Simulation summary

We ran ωB97X-D3(BJ) on the gas-phase ligand-exchange TS for SiH2F2 + BH3 → SiH3F + BH2F (on the singlet potential energy surface) and found that its d(Si–F) of the breaking bond is 1.79 Å, its order of the breaking silicon-fluorine bond from Mayer analysis is 0.63, its d(B–H) of the breaking bond is 1.27 Å, its order of the breaking boron-hydrogen bond from Mayer analysis is 0.61, its incipient Si–H bond distance is 1.76 Å and its MBO(Si···H) for the bond being formed is 0.37.
We ran GGA-PBEsol on substitutional Cu–V_Ru pair diffusion along the Σ3 (112)[1-10] symmetric tilt grain boundary in CsCl-type RuAl (remark: not checked against measurements; a path might leave an antisite behind) and found that its barrier height for diffusive migration along [11-1] is 3.00 eV, its excess migration barrier over bulk for the easiest direction is 0.05 eV and its migration barrier in the easiest direction minus the bulk's, plus the segregation energy is -0.30 eV.
We ran PBEsol ΔSCF on r2SCAN+rVV10 geometries on a C atom (in C2H6Al; bonded to 3 H and Al; one of 2 alike) of the adsorbed product of the step O-H* + AlMe3 → O-AlMe2* + CH4 on α-quartz SiO2(0001) surface at a geminal hydroxyl coverage of 9.7 nm⁻² (adsorbate coverage of 0.70 per nm²) (remark: not checked against measurements; the product may have lower forms) and found that its ΔE_B(C 1s) relative to gaseous Me3Al (reference C bound to 3 H and Al) is -0.88 eV.
When a C atom (in C2H5; bonded to 2 H and C, and to Si of the surface) of reacted C2H6 (split into C2H5 (on Si) and H (on N)) on bare β-Si3N4(0001) (coverage 0.67 per nm²) is calculated with HSE06 ΔSCF on r2SCAN+rVV10 geometries (remark: not checked against measurements; the surface is metastable, as it has a lower form; other products may be lower), the ΔE_B(C 1s) relative to C coordinated by 3 H and one C in C2H6 gas is -1.59 eV.
We ran transition-state theory on RPBE on a single W adatom on two layers of pseudomorphic Pt on Ru(0001) (remark: not checked against measurements; the adatom is metastable, as it's lower once it enters or rearranges the surface; the added element's arrangement is assumed; the prefactor is assumed, and may be tenfold off; only a scale, as the barrier is under 3 kT) and found that its single-path hopping rate in the most favourable direction at 400 °C is 1.3e+12 s⁻¹.
We ran HISS on a C atom occupying an O lattice site (C(O)) in A-type lanthanum sesquioxide (spin magnetic moments of 0 and 1 μB in charge states +4 and +3, respectively, metastable in charge state +3) (remark: it has rearranged away from the named sites; one charge is never the lowest (negative U); such values missed their lab check) and found that its full width at half maximum of the emission band at 0 K for electron capture at charge +4 is 0.46 eV.
When an O atom (bonded to 2 In and 1 Ga; 3.12 Å from the defect) at an O vacancy (charge 0; the missing O was bonded to 1 In and 2 Ga; nearest metals Ga at 1.5 Å, Ga at 1.7 Å, In at 2.2 Å, Ga at 3.5 Å and Ga at 3.6 Å) in amorphous In-Ga-O with In:Ga = 1:5 is calculated with LAK on r2SCAN geometries (remark: such values missed their lab check; a learned potential made the glass), the ¹⁷O NMR quadrupolar coupling parameter C_Q is -3.05 MHz.
We ran HSE on a Mg atom occupying an Al lattice site complexed with a C atom occupying an O lattice site (Mg(Al)–C(O)) in alpha-aluminum(III) oxide (lowest-energy configuration for each charge state) (remark: the supercell may bias an open shell's anisotropy; not checked against measurements) and found that its slope of the defect formation energy versus biaxial strain in the (001) plane (tensile positive) for charge state 0 is -292 meV/%, its strain derivative of the defect formation energy for uniaxial stress along [100] (tensile strain positive), charge state 0, minimum over defect orientations is -151 meV/% and its maximum ∂E_form/∂ε over orientations, uniaxial tension along [100] with lateral relaxation, charge state 0 is -74 meV/%.